Formula & Space group & Theory & Volume per atom [A^3/atom] \\
\hline
NbVCl$_6$ & Fdd2 & GGA-PBE & 25 \\
C$_3$N$_4$ & P1 & r2SCAN+rVV10 & 10 \\